Simulation summary

According to r²SCAN+rVV10, Li2TcCl6 (space group R-3) has a bulk modulus B_0 of 19 GPa. According to BEEF-vdW, on RPBE's structures, a (010) slab of Cu₃Sr₂O₅ (space group Cmmm, orthorhombic) (slab: large) has an O adsorption energy (BEEF-vdW) of 1.82 eV.